Si(OH)3–CH3 + HF (aqueous Si–C cleavage, low-k organosilicate cluster model), 6 further explicit waters, etchant at 1 mol/L, associative path
functional: LC-ωPBE-D3(BJ)/SMD//B3LYP-D4
remark: this method missed its lab check
Gibbs energy of the reactant complex relative to the separated reactants (25 °C): 22.8 kJ/mol
Gibbs energy of the first transition state relative to the separated reactants (Si-F forms and H transfer, 25 °C): 72.9 kJ/mol
Gibbs energy of the intermediate relative to the separated reactants (adduct, 25 °C): 41.1 kJ/mol
Gibbs energy of the second transition state relative to the separated reactants (Si-C breaks and 3 H transfers, 25 °C): 174.3 kJ/mol
Gibbs energy of the product complex relative to the separated reactants (25 °C): -74.6 kJ/mol

a shorted capacitor of wurtzite Ga0.67Sc0.33N (0001) between Ir-ended IrAl(001) electrodes, 8 cation planes thick, ordered alloy with zigzag chains of the rarer cation, CsCl-type IrAl strained to fit the film, abrupt single-domain model
functional: r2SCAN+rVV10
remark: not checked against measurements
lower principal strain of the electrode to fit the film (positive if tensile): -4.3 %
higher principal strain of the electrode to fit the film (positive if tensile): -0.5 %

tetragonal SrTiO3 [I4/mcm], Mg on Ti's site next to interstitial H, charge -1, atom: Mg with 6 O at 1.95 to 2.08 Å and 1 H at 1.98 Å, part of the defect
functional: r2SCAN ΔSCF
remark: such values missed their lab check, which had only other elements; the frozen core may make Mg's shifts 10 to 20% too large
core-level Mg 2p binding-energy shift (relative to Mg on Ti's site at charge -2): 0.18 eV
initial-state part of the Mg 2p shift (relative to Mg on Ti's site at charge -2): 0.19 eV
final-state (screening) part of the Mg 2p shift (relative to Mg on Ti's site at charge -2): -0.01 eV

non-crystalline Ga-Zn oxide of metal composition Ga:Zn = 2:1, O atom (bonded to 2 Ga and 1 Zn; 2.99 Å from the defect) at an O vacancy holding one H (charge -1; as H on metal; the missing O was bonded to 3 Ga; nearest metals Ga at 1.6 Å, Ga at 1.7 Å, Ga at 2.2 Å, Zn at 3.3 Å and Ga at 3.5 Å)
functional: DFT (r2SCAN)
remark: such values missed their lab check; a learned potential made the glass; metals trap two of the electrons
quadrupole coupling C_Q of ¹⁷O: 4.57 MHz
field-gradient asymmetry η: 0.61

non-crystalline In-Zn oxide of metal composition In:Zn = 2:1, O atom (bonded to 2 In and 2 Zn at 2.01 to 2.42 Å), defect-free, quenched sample 8
functional: LAK on r2SCAN geometries
remark: such values missed their lab check; a learned potential made the glass
quadrupole coupling C_Q of ¹⁷O: -2.38 MHz

TiN/o-HfO2/TiN stack in short circuit ((001)-oriented Pca2_1 film, Ti-terminated (111) electrodes), 8 cation planes thick, rock-salt TiN strained to fit the film, abrupt single-domain model, polarization counted from cubic fluorite, with 1/2 O added for each outermost cation at its top interface, polarized away from the top interface
functional: LDA on r2SCAN+rVV10 geometries
remark: not checked against measurements; includes any change in the interface's reconstruction
energy change from the stoichiometric interface (relative to O2 at 0 K, uncorrected): -5.93 eV per O added

first TS in the W-O bond-breaking reaction of H2PO4⁻(aq) with the WO3 model cluster WO2(OH)-OWO2OH, 3 further explicit waters, etchant at 1 mol/L, a path on which the metal first binds the new group; at this point: W-O forms
functional: ωB97M-V/SMD//B3LYP-D4
W-O Wiberg bond order (bond to the leaving group): 0.97
intrinsic atomic orbital charge on the central W: 2.11 e
intrinsic atomic orbital charge on the leaving O: -0.81 e
W-O Wiberg bond order (forming bond): 0.04

gaseous Rh(acac)(chd), name: (acetylacetonato)(1,3-cyclohexadiene)rhodium
functional: binary-encounter-Bethe (BEB) theory on G0W0 levels//ωB97X-D3(BJ)
remark: not checked against measurements
total electron-impact ionization cross section at 50 eV: 37.7 Å²
total electron-impact ionization cross section at 70 eV: 39.8 Å²
total electron-impact ionization cross section at 100 eV: 38.9 Å²
total electron-impact ionization cross section at 200 eV: 31.1 Å²
total electron-impact ionization cross section at 500 eV: 18.4 Å²
total electron-impact ionization cross section at 1000 eV: 11.2 Å²

cubic In2O3, zirconium–fluorine defect pair (Zr_In–F_i), charge +1, spin 1/2, on the In site with 6 O at a mean 2.19 Å, about C1 symmetry, nucleus: Zr with 6 O at 2.08 to 2.19 Å and 1 F at 2.09 Å, part of the defect, 2.14 Å from the atom with the most spin
functional: DD-PBE0 on HSE06 geometries
remark: a lower, rearranged state exists
quadrupole coupling eQVzz/h of ⁹¹Zr: 27.5 MHz
net spin on the atom (in its Voronoi cell): -0.012 electrons

zinc-blende GaSb [F-43m], Ni on Ga's site, net spin 2 μB at charge -1 and 1 μB at charge -2
functional: DD-r2SCAN
remark: such values missed their lab check
vertical photoionization energy (electron release from charge -2): 0.12 eV
vertical emission energy if radiative (hole capture at charge -2): 0.58 eV

B2Ti [P6/mmm], Ir solute, rich limits set by the pure elements or spontaneous vacancies, ignoring other compounds
functional: PBEsol on r2SCAN geometries
remark: not checked against measurements; may not be converged with the cell's size; this route is in doubt
equilibrium activation energy of diffusion as an interstitial, from its most stable site (Ti-rich): 6.98 eV
equilibrium activation energy of diffusion as an interstitial, from its most stable site (B-rich): 10.14 eV

amorphous In-Ga oxide (In:Ga = 1:2), O atom (of a hydroxyl; neighbours Ga at 1.95 Å (which has 5 O), Ga at 2.06 Å (5 O), In at 2.39 Å (6 O); H at 0.973 Å; 0.97 Å from the defect) at interstitial H (charge +1; as a hydroxyl; nearest metals Ga at 2.3 Å, Ga at 2.4 Å, In at 2.8 Å, Ga at 3.0 Å and Ga at 3.0 Å), 1 eV broadening, energy scale calibrated to ZnO's measured peak
functional: r2SCAN with a full core hole
remark: not checked against measurements; a learned potential made the glass
peak cross-section of the O K-edge absorption (1st of 2 peaks): 1.57 Mb
peak cross-section of the O K-edge absorption (2nd of 2 peaks): 0.77 Mb

cyclo[CCCHCHCH] adsorbed on Co/Si-terminated CoSi2(110)
functional: rev-vdW-DF2
remark: this method missed its lab check; the surface itself rearranges
formation energy (against CH4(g) and H2(g)): 5.42 eV

clean c-TaN(100) with a distorted structure, Cl atom (bonded to W, and to Ta of the surface; Cl-W 2.43 Å, Cl-surface Ta 2.41 Å; one of 2 alike) of intact adsorbed WCl5, coverage 0.65 per nm²
functional: r2SCAN+rVV10
remark: the thin slab distorts; the surface is metastable, as it has a lower form
height above the adsorbate-free surface's top heavy atom: 1.9 Å

wurtzite AlN [P6_3mc], calcium–vacancy defect pair (CaAl–VN), net spin 0 μB at charge +2 and 1 μB at charge +1
functional: hybrid DFT (HSE06)
remark: such values missed their lab check
emission width at 0 K (electron capture at charge +2): 0.56 eV

α-quartz SiO2(0001) slab with 9.7 F per nm², in which 4.2 O per nm² had each been exchanged for 2 F, reaction O(surface) + 2 HF(g) → 2 F(surface) + H2O(g), 1.44 nm² cell
functional: RPBE//r2SCAN+rVV10
remark: not checked against measurements
mean reaction energy (from zero up to this coverage): -0.70 eV
mean reaction energy (from 2.8 per nm² up to this coverage): -0.76 eV